{"compound": "Pd-Sn compound Pd3Sn", "space_group": "P63/mmc", "method": "r2SCAN meta-GGA", "E_f [eV/atom]": -0.47}
{"compound": "TiIrCu4", "space_group": "F-43m", "method": "DFT (PBEsol)", "E_f [eV/atom]": -0.17}
{"compound": "Sr2Sb3AsP2", "space_group": "P1", "method": "r2SCAN meta-GGA", "E_f [eV/atom]": -0.59}
{"compound": "In4AlP4As", "space_group": "I-4m2", "method": "HSE06 hybrid DFT", "remark": "doubtful: it includes the strain energy of another functional's geometry", "E_f [eV/atom]": -0.40}